W3O6(BO3)2 (P1) | r2SCAN | calculated band gap: 2.9 eV
NaAuSe (Pnma) | HSE06 | calculated band gap: 2.0 eV
GeH (germanium monohydride) (P63/mmc) | HSE06 with spin-orbit coupling | calculated band gap: 1.7 eV
Ti2Rh (I4/mmm) | r2SCAN+rVV10 | calculated band gap: 0.0 eV [experimental value: Ti2Rh (phase not stated): band gap 0 eV (a metal, no gap)]